Calculated properties

* WRhP2 (P63/mmc): DFT-r2SCAN interband ε2 (3 eV) 17, interband ε2 (5 eV) 11
* La2Ni2Te (P-6m2): r2SCAN+rVV10 interband ε2 (3 eV) 13, interband ε2 (5 eV) 6.8
* In3Au8La3 (Immm): DFT-r2SCAN interband ε2 (3 eV) 10, interband ε2 (5 eV) 6.1
* Fe3Si (Pm-3n): DFT-r2SCAN interband ε2 (0.5 eV) 61, interband ε2 (0.75 eV) 35, interband ε2 (1 eV) 22, interband ε2 (1.25 eV) 21, interband ε2 (1.5 eV) 25, interband ε2 (2 eV) 28
* Th (Fm-3m): DFT-r2SCAN interband ε2 (3 eV) 11, interband ε2 (5 eV) 5.2
* Co2MgYGe2 (P-3m1): DFT-r2SCAN interband ε2 (3 eV) 7.2, interband ε2 (5 eV) 8.7
* Cu5Pd6Sb (Cmmm): DFT-r2SCAN interband ε2 (3 eV) 9.2, interband ε2 (5 eV) 5.5
* GaZnSr2 (P21/m): DFT-r2SCAN interband ε2 (3 eV) 5.3, interband ε2 (5 eV) 4.7
* Zn2Ag3Ca (Cmcm): DFT-r2SCAN interband ε2 (3 eV) 5.2, interband ε2 (5 eV) 4.2
* IrLaSr (P21/m): DFT-r2SCAN interband ε2 (0.5 eV) 49, interband ε2 (0.75 eV) 39, interband ε2 (1 eV) 31, interband ε2 (1.25 eV) 25, interband ε2 (1.5 eV) 15, interband ε2 (2 eV) 8.8
* Zn3Hf2Sc (P4/mmm): DFT-r2SCAN interband ε2 (0.5 eV) 17, interband ε2 (0.75 eV) 17, interband ε2 (1 eV) 22, interband ε2 (1.25 eV) 27, interband ε2 (1.5 eV) 28, interband ε2 (2 eV) 23
* Ta3MoFe2 (P4/mmm): DFT-r2SCAN interband ε2 (3 eV) 19, interband ε2 (5 eV) 16
* SnNiLa (P-62m): DFT-r2SCAN interband ε2 (3 eV) 17, interband ε2 (5 eV) 7.7
* MoW6Ta (P4/mmm): DFT-r2SCAN interband ε2 (0.5 eV) 40, interband ε2 (0.75 eV) 25, interband ε2 (1 eV) 25, interband ε2 (1.25 eV) 29, interband ε2 (1.5 eV) 30, interband ε2 (2 eV) 25
* In2Au2Mg2Ca (R-3m): DFT-r2SCAN interband ε2 (3 eV) 12, interband ε2 (5 eV) 5.0
* NdRuGe (P4/nmm): DFT-r2SCAN interband ε2 (0.5 eV) 50, interband ε2 (0.75 eV) 23, interband ε2 (1 eV) 20, interband ε2 (1.25 eV) 21, interband ε2 (1.5 eV) 16, interband ε2 (2 eV) 16
* Ta9Ir2S6 (P-62m): DFT-r2SCAN interband ε2 (3 eV) 17, interband ε2 (5 eV) 10
* PtLa4PS2 (P2/m): r2SCAN+rVV10 interband ε2 (3 eV) 4.6, interband ε2 (5 eV) 6.9
* InBiS2 (C2/c): r2SCAN+rVV10 interband ε2 (0.5 eV) 5.1, interband ε2 (0.75 eV) 1.5, interband ε2 (1 eV) 0.89, interband ε2 (1.25 eV) 0.83, interband ε2 (1.5 eV) 1.3, interband ε2 (2 eV) 3.2
* GaCr2C (R-3m): DFT-r2SCAN interband ε2 (0.5 eV) 34, interband ε2 (0.75 eV) 38, interband ε2 (1 eV) 35, interband ε2 (1.25 eV) 29, interband ε2 (1.5 eV) 34, interband ε2 (2 eV) 24
* Zn2Rh5Zr (I4/mmm): DFT-r2SCAN interband ε2 (3 eV) 19, interband ε2 (5 eV) 8.5
* Tl (Fm-3m): DFT-r2SCAN interband ε2 (0.5 eV) 19, interband ε2 (0.75 eV) 19, interband ε2 (1 eV) 18, interband ε2 (1.25 eV) 16, interband ε2 (1.5 eV) 14, interband ε2 (2 eV) 12
* Mg8RhCu2 (C2/m): DFT-r2SCAN interband ε2 (3 eV) 7.7, interband ε2 (5 eV) 2.6
* Mo4VTi3 (Immm): DFT-r2SCAN interband ε2 (3 eV) 19, interband ε2 (5 eV) 15
* Al6ZnAg5 (Cmmm): DFT-r2SCAN interband ε2 (0.5 eV) 145, interband ε2 (0.75 eV) 77, interband ε2 (1 eV) 39, interband ε2 (1.25 eV) 24, interband ε2 (1.5 eV) 17, interband ε2 (2 eV) 9.8
* Cu3Sr (Pmmn): DFT-r2SCAN interband ε2 (0.5 eV) 79, interband ε2 (0.75 eV) 26, interband ε2 (1 eV) 13, interband ε2 (1.25 eV) 17, interband ε2 (1.5 eV) 16, interband ε2 (2 eV) 8.7
* Ba2Pd5Pt5 (Pmmm): DFT-r2SCAN interband ε2 (0.5 eV) 67, interband ε2 (0.75 eV) 31, interband ε2 (1 eV) 28, interband ε2 (1.25 eV) 30, interband ε2 (1.5 eV) 29, interband ε2 (2 eV) 21
* Y2Au3Sn (Pmm2): DFT-r2SCAN interband ε2 (0.5 eV) 54, interband ε2 (0.75 eV) 32, interband ε2 (1 eV) 23, interband ε2 (1.25 eV) 22, interband ε2 (1.5 eV) 16, interband ε2 (2 eV) 18
* Pd2Au2Sn (Imma): DFT-r2SCAN interband ε2 (3 eV) 10, interband ε2 (5 eV) 6.1
* HfSi2 (P6222): DFT-r2SCAN interband ε2 (0.5 eV) 43, interband ε2 (0.75 eV) 29, interband ε2 (1 eV) 22, interband ε2 (1.25 eV) 20, interband ε2 (1.5 eV) 21, interband ε2 (2 eV) 21
* Ir2Hf2La (I4/mmm): DFT-r2SCAN interband ε2 (3 eV) 12, interband ε2 (5 eV) 11
* Ca2LaIr9 (R-3m): DFT-r2SCAN interband ε2 (0.5 eV) 136, interband ε2 (0.75 eV) 73, interband ε2 (1 eV) 56, interband ε2 (1.25 eV) 45, interband ε2 (1.5 eV) 45, interband ε2 (2 eV) 32